Calculated properties

## monoclinic Ta2TiC2 in C2/c, #15
r2SCAN results
stiffness coefficient c46: 53.3 GPa

## tetragonal Zn5Pd4Zr in P4/mmm, #123
r2SCAN results
remark: elastically unstable
stiffness coefficient c11: 150 GPa
stiffness coefficient c12: 155 GPa
stiffness coefficient c13: 128 GPa
stiffness coefficient c33: 191 GPa
stiffness coefficient c44: 79.2 GPa
stiffness coefficient c66: 86.3 GPa

## C16H38I2N4O2 in P-1
r²SCAN+rVV10 results
stiffness coefficient c24: -3.6 GPa
stiffness coefficient c25: -0.6 GPa
stiffness coefficient c26: 3.5 GPa
stiffness coefficient c34: -1.5 GPa
stiffness coefficient c35: 0.5 GPa
stiffness coefficient c36: -1.9 GPa

## monoclinic RhBa3O6 in C2/m, #12
r2SCAN results
stiffness coefficient c44: 33.6 GPa
stiffness coefficient c55: 45.4 GPa
stiffness coefficient c66: 3.4 GPa
stiffness coefficient c15: 11.6 GPa
stiffness coefficient c25: -13.9 GPa
stiffness coefficient c35: -16.3 GPa

## cubic Cr3As in Pm-3n, #223
r2SCAN results
stiffness coefficient c11: 161 GPa
stiffness coefficient c12: -8.9 GPa
stiffness coefficient c44: 75.5 GPa

## hexagonal InPtPdLa in P63mc, #186
r2SCAN results
stiffness coefficient c11: 159 GPa
stiffness coefficient c12: 93.5 GPa
stiffness coefficient c13: 68.5 GPa
stiffness coefficient c33: 124 GPa
stiffness coefficient c44: 32.8 GPa

## Ba3Mo2O9 in R-3c
r2SCAN results
stiffness coefficient c11: 157 GPa
stiffness coefficient c12: 63.9 GPa
stiffness coefficient c13: 33.0 GPa
stiffness coefficient c33: 127 GPa
stiffness coefficient c44: 10.5 GPa
stiffness coefficient c14: -2.0 GPa

## monoclinic rhodium pentafluoride in C2/c, #15
r²SCAN+rVV10 results
stiffness coefficient c44: 11.4 GPa
stiffness coefficient c55: 26.1 GPa
stiffness coefficient c66: 12.9 GPa
stiffness coefficient c15: -7.7 GPa
stiffness coefficient c25: 1.0 GPa
stiffness coefficient c35: -27.7 GPa

## HfTiZn6 in P4/mmm
r2SCAN results
stiffness coefficient c11: 139 GPa
stiffness coefficient c12: 91.2 GPa
stiffness coefficient c13: 103 GPa
stiffness coefficient c33: 125 GPa
stiffness coefficient c44: 82.9 GPa
stiffness coefficient c66: 81.7 GPa

## PbC2O4 in P-1
r²SCAN+rVV10 results
stiffness coefficient c11: 38.9 GPa
stiffness coefficient c12: 31.7 GPa
stiffness coefficient c13: 18.8 GPa
stiffness coefficient c22: 84.3 GPa
stiffness coefficient c23: 34.8 GPa
stiffness coefficient c33: 49.3 GPa

## Y2Cl3 in C2/m
r²SCAN+rVV10 results
stiffness coefficient c44: 18.3 GPa
stiffness coefficient c55: 21.6 GPa
stiffness coefficient c66: 26.8 GPa
stiffness coefficient c15: 6.0 GPa
stiffness coefficient c25: 4.3 GPa
stiffness coefficient c35: 12.2 GPa

## YCoZn in C2/m
r2SCAN results
stiffness coefficient c44: 31.6 GPa
stiffness coefficient c55: 32.2 GPa
stiffness coefficient c66: 29.9 GPa
stiffness coefficient c15: -1.5 GPa
stiffness coefficient c25: 17.4 GPa
stiffness coefficient c35: -12.7 GPa